Simulation summary

| compound | space group | system | functional | remark | isotropic ²⁹Si hyperfine parameter A$_{iso}$ [MHz] | A$_{dip}$(²⁹Si) (A∥ = A$_{iso}$ + 2A_dip) [MHz] |
|---|---|---|---|---|---|---|
| diamond cubic Si | - | Sb-vacancy complex (Sb$_\text{Si}$–V$_\text{Si}$), charge -2, spin 1/2, about D3d symmetry, nucleus: Si with 4 Si at 2.36 to 2.37 Å, 6.06 Å from the atom with the most spin, mean of 6 alike | DFT-HSE06 | probably depends on the cell's size; sensitive to the k-mesh; the isotropic part lacks core polarization | -7.69 | -0.87 |
| β-Si$_{3}$N$_{4}$ | P6$_{3}$/m | P incorporated on the Si sublattice complexed with H in an interstitial position (P$_\text{Si}$–H$_\text{i}$), charge -1, spin 1/2, about C1 symmetry, nucleus: Si with 4 N at 1.73 to 1.75 Å, 2.91 Å from the atom with the most spin | DD-PBE0 on HSE06 geometries | this charge is never the stable one; the isotropic part lacks core polarization | -27.3 | -1.93 |